Calculations on RbBiSiS<sub>4</sub> (space group P2<sub>1</sub>/c) with r2SCAN + spin-orbit coupling yield an intrinsic thermopower at 900 K of -389 uV/K.